Computed values

RuTeSe in #198 | r2SCAN+rVV10 | max. AOFM for longitudinal acoustic waves 25.10 10⁻¹⁵ s³/kg | maximum n⁷p²/(ρv) for Brillouin scattering 237.9 10⁻⁹ m² s/kg | pressure coefficient of the mean refractive index -8.15 10⁻³ per GPa | maximum stress-optic coefficient 17.02 per TPa
Sb₄Te₃ in #166, gap: HSE06 | Meep, on r2SCAN+rVV10 | mask ΔBF between two pitches 11.0 nm | photomask dense-line image contrast 95.4 %
FeAlSi in #64 | r2SCAN meta-GGA | ρ 4.46 g/cm³ | energy above the lowest-energy combination of other phases 171 meV per atom | cohesive energy (E_coh) 4.41 eV/atom | DOS at the Fermi level 0.36 per eV per atom
Ce₅Hf₂O₁₂ in #12 | r2SCAN meta-GGA | theoretical band gap E_g 0.00 eV
ScPdGe (202̄1) surface in #189 | r2SCAN meta-GGA | surface energy σ 1.44 J m-2
V5S8 in C2/m | r2SCAN meta-GGA | ρ 3.76 g/cm³ | energy above the lowest-energy combination of other phases -21 meV per atom | cohesive energy (E_coh) 4.81 eV/atom [experiment: density = 3.9 g/cm³ (single crystal, F2/m setting, measured density)]
Hf6CN2 in P-31m | r2SCAN, from the optical spectrum | plasma frequency of the conduction electrons 3.68 eV
Zn₂GeSiAs₄ in #82 | r2SCAN meta-GGA | theoretical band gap E_g 0.99 eV
Ca₃Cu₄Zn₄ (332) surface in #217 | r2SCAN meta-GGA | surface energy σ 1.06 J m-2
NaSrBP2O8 in Cc | r2SCAN, static, by perturbation theory | static second-harmonic d coefficient for like polarizations in the most favorable direction 0.682 pm/V | powder d_eff in the static limit 0.48 pm/V
Tm₄S₃ in #166 | r2SCAN+D4 | energy width of the hyperbolic regime 0.00 eV | CIE 1976 a,b chroma 10 | CIELAB lightness 85 | a* (+ red, − green) -2 | b* 10 | smallest eigenvalue of the plasma frequency tensor 1.97 eV
NaMgBO₃ in #15 | r2SCAN meta-GGA | ρ 2.99 g/cm³ | energy above the lowest-energy combination of other phases -3 meV per atom | cohesive energy (E_coh) 5.53 eV/atom
Li₃Ag₂ in #123 | r2SCAN+rVV10 | spin polarization of the current (negative for minority spin) 0.00 % | v_F (rms) 9.12 10⁵ m/s | lowest intraband plasma frequency over all polarization directions 6.38 eV | ρλ product 11.8 10⁻¹⁶ Ω m² | (ρλ)_min (best transport axis) 11.3 10⁻¹⁶ Ω m² | resistivity times electron mean free path along the axis where the product is largest 12.8 10⁻¹⁶ Ω m²
Mn₂GaPaO₆ in #146 | r2SCAN meta-GGA | magnetic moment per atom 0.00 μB/atom
ordered Cd₀.₈Zn₀.₂Se in #160 | strained cells' stresses (r2SCAN+rVV10) | longitudinal modulus used as AMSET input 77 GPa
Cu₃(SeO₃)₂F₂ in #12 | r2SCAN, with a whole hole | absorption cross-section at the first O K-edge peak with a full core hole 1.296 Mb | energy of the first absorption maximum at the oxygen K edge in the full-core-hole (FCH) approximation 532.04 eV | first inflection point of the O K-edge with a full core hole 530.1 eV | position of the most intense feature in the oxygen K-edge spectrum calculated with a full 1s hole 532.0 eV
As₂Te₂Se in #166, temperature: 600, carriers: holes, doping: 19 | r2SCAN's bands with HSE06's correction to the gap (with spin-orbit coupling) | theoretical fundamental gap including spin–orbit effects 0.65 eV [experiment: As2Te2Se (amorphous): optical gap = 0.83 eV (298 K, photon energy where absorption coefficient is about 8 cm-1, optical transmission)]
Ag₂SnSeS₂ in #36 | HSE06+D3 | magnetic moment per atom 0.00 μB/atom
Fe₂IrSi in #216 | r2SCAN meta-GGA | ρ 11.33 g/cm³ | energy above the lowest-energy combination of other phases 30 meV per atom | cohesive energy (E_coh) 5.64 eV/atom | DOS at the Fermi level 0.41 per eV per atom
Ba₃Ta₂O₇ in #139 | r2SCAN meta-GGA | ρ 8.15 g/cm³ | cohesive energy (E_coh) 6.58 eV/atom | DOS at the Fermi level 0.23 per eV per atom
PrZn₂Ge₂ in #139 | r2SCAN meta-GGA | heat of formation -0.46 eV/atom
Ca₆CdMnO₈ (111) surface in #123 | r2SCAN+U | surface energy σ 1.71 J m-2
Sr₂PbO₄ in #55 | Meep, on r2SCAN with the gap of HSE06 | 193 nm extinction ratio as a wire-grid polarizer 22.9 dB | 193 nm transmittance as a wire-grid polarizer 33 %
In₂WO₆ in #136 | HSE06 hybrid DFT | theoretical band gap E_g 3.12 eV
Mg₂TaN₃ in #36, temperature: 300, mass of: Mg, mass: 65.4 | Boltzmann equation in the hybrid HSE06, with Mg's mass set to 65.4 | average lattice thermal conductivity at 300 K from the Boltzmann transport equation (HSE06, mass of one element changed) 32.01 W m-1 K-1 | maximum directional κ_lat at T = 300 K from the phonon BTE with HSE06 force constants and an artificial mass for one element 35.89 W m-1 K-1 | HSE06 Boltzmann-transport lattice thermal conductivity κ_l along the poorest-conducting direction at 300 K after mass substitution on one element 29.66 W m-1 K-1 | phonon thermal conductivity anisotropy (highest/lowest direction) at 300 K from the Boltzmann equation in HSE06, with mass substitution on one element 1.21 | average isotopically pure lattice thermal conductivity at 300 K (BTE, HSE06, atomic mass of one element changed) 34.58 W m-1 K-1 | average fractional linewidth Γ/ω at T = 300 K from the HSE06 phonon BTE with a fictitious mass for one atomic species 0.89 %
CaZrV2O8 in I-4m2 | r2SCAN+rVV10 | magnetic moment per atom 0.00 μB/atom
K₂PdAs₂ in #63, temperature: 300, mass of: Pd, mass: 28.1 | Boltzmann equation in r2SCAN, with Pd's mass set to 28.1 | share of κ_lat due to interband phonon tunnelling at 300 K (r2SCAN, Boltzmann equation, mass substitution on one element) 12.00 % | four-phonon contribution to the total scattering rate of heat-carrying phonons at 300 K with one element's mass modified (BTE, r2SCAN) 14.0 % | phonon MFP at 50% κ_L accumulation at 300 K from the r2SCAN BTE with the atomic mass of one element modified 9.3 nm | κ_ph,a (300 K, r2SCAN BTE, modified mass for one atomic species) 0.75 W m-1 K-1 | b-axis lattice thermal conductivity at 300 K (BTE, r2SCAN) with the atomic mass of one element changed 0.78 W m-1 K-1 | κ_L along c at 300 K (r2SCAN BTE, mass of one atomic species changed) 1.30 W m-1 K-1
AgCrO₄ in #2 | Boltzmann equation in r2SCAN+U | κ_C/(κ_P + κ_C) at T = 300 K (r2SCAN+U phonon BTE) 10.94 % | mean phonon Γ/ω at 300 K (r2SCAN+U BTE) 3.32 %
La₃YSc₄O₁₂ in #6 | Boltzmann equation in r2SCAN | off-diagonal share of the lattice thermal conductivity at 300 K from r2SCAN Boltzmann transport 13.55 % | r2SCAN Boltzmann-transport lattice thermal conductivity anisotropy (highest/lowest direction) at 300 K 1.18 | κ_lat along the lowest-conductivity axis (T = 300 K, BTE, r²SCAN) 3.54 W m-1 K-1 | mean phonon Γ/ω at 300 K (r2SCAN BTE) 2.87 % | lattice thermal conductivity (κ_xx + κ_yy + κ_zz)/3 at 300 K in r2SCAN 3.87 W m-1 K-1
YSc₂S₃ in #164 | isotropic Eliashberg theory in r2SCAN | superconducting critical temperature T_c from the isotropic Eliashberg equations 7.0 K
AlB2-type CaGa₂ | r2SCAN meta-GGA | magnetic moment per atom 0.00 μB/atom
Sc₃C in #12 | r2SCAN meta-GGA | bulk modulus B 74 GPa